Formula; System; Functional; Remark; Result
SiOCH, modeled as methylated amorphous SiO2 with 2.8 Si-CH3 and 1.4 OH per nm²; "reaction PhPO3H2 → C6H6O3P* + H* (by O-H scission, opening one of the surface's Si-O bonds; PhPO3H2 = phenylphosphonic acid), A = 1.45 nm², P = 10 Pa"; transition-state theory on optB88-vdW//r²SCAN+rVV10; "r2SCAN+rVV10 missed its lab check on sticking probabilities; a lower path may exist; one patch of a glass that a learned potential made; the product can fall back, so it assumes a further step that takes 1 s; the slab may have a lower form; with estimated vibrations"; "log10 of net reaction events per site per second at 150 °C, disregarding competing reactions -10.1; log10 of net reaction events per site per second at 250 °C, disregarding competing reactions -8.6; log10 of net reaction events per site per second at 350 °C, disregarding competing reactions -9.5; log10 of net reaction events per site per second at 450 °C, disregarding competing reactions -10.3"
hydroxylated monoclinic ZrO2(-111), with 4.5 bridging OH per nm², carrying the product of O-H* + Ru(tmm)(CO)3 → O-Ru(CO)3(tmm·H)*; H2 adsorbed, surface cell area 1.33 nm²; r²SCAN+rVV10; -; "d(H_ads–Zr_surf), shortest 2.58 angstrom; net Bader charge of the adsorbed molecule 0.00 e"
Si(001)-(2×1):H; "reaction Si3H8(g) + H* → Si2H5* + SiH4(g) (exchange with a surface group; the molecule's Si atom gives one of its own H atoms to the leaving group, and takes the surface's) at a surface Ge atom next to Si, 2.36 nm² supercell"; r²SCAN+rVV10; not checked against measurements; "ΔE_ads before reaction (negative if bound) -0.42 eV; reaction energy ΔE, separated reactants → separated products -0.50 eV; energy of reaction from isolated reactants to adsorbed products, before any product desorbs -0.71 eV; desorption energy of the gaseous product 0.21 eV"
gas-phase reaction Ti(SiMe3)(NMe2)3 → Ti(NMe2)3 + SiMe3; -; r²SCAN-D4//PBE0-D3(BJ); not checked against measurements; ΔH_diss(298 K) of the bond 223.9 kJ mol⁻¹
a-HfO2 (6.7 OH/nm²); C atom (bonded to 2 O and C, and to O of the surface) of intact adsorbed CF3COOH, θ = 0.84 nm⁻²; r²SCAN+rVV10; "one small patch, and a learned potential made the glass; at best metastable, as a reacted form is lower; a bond of the surface opens"; "shortest C–O bond length 1.31 angstrom; longest C–O bond length 1.53 angstrom; r(C-C) 1.54 angstrom; interatomic distance of the C-O bond (adsorbate to substrate) 1.37 angstrom; vertical distance above the highest heavy atom of the adsorbate-free surface -0.7 angstrom"
interstitial H near the interface of Al2O3 on As-terminated In0.5Ga0.5As(001); depth 1.2 Å in In0.5Ga0.5As from interface 2, bottom In0.5Ga0.5As(001) face (As-terminated) in contact with Al2O3, As coordination 1 at charge +1 and 1 at charge -1; HSE06; one site in one model; "M_tot (spin) for charge state 0 1 μ_B; distance from the H atom to its nearest bonded neighbor, As, in the 0 charge state 1.57 angstrom; q_IAO(H), charge state 0 -0.01 e; Hirshfeld spin moment of the As atom carrying the most spin, charge state 0 0.61 μ_B"
4-cation-layer unsupported (101) slab of anatase TiO2 (space group I41/amd); ε∥ = +2% (biaxial), no surface passivation; HSE06 on r²SCAN+rVV10 geometries; "not checked against measurements; these methods wrongly put other TiO2 phases below rutile"; "energy relative to the bulk rutile (P42/mnm) phase without strain 135.5 meV per cation; energy of the equally strained crystal that it was cut from relative to the bulk rutile (P42/mnm) phase without strain -65.0 meV per cation"
TiN(100) (clean surface); "reaction [Cl]* + Ru(EtCp)2 → EtCp* + [Cl]Ru(EtCp) (Ru(EtCp)2 = bis(ethylcyclopentadienyl)ruthenium) at a full inhibitor layer of chlorotrimethylsilane (bound by SiMe3Cl → SiC3H9* + Cl*; 2.2 per nm²), surface cell area 1.78 nm²"; r²SCAN+rVV10; "not checked against measurements; from a constrained structure, not a true saddle; the reference layer relaxed to a lower form"; "transition-state energy relative to the separated reactants 2.63 eV; activation energy from the adsorbed state 3.41 eV"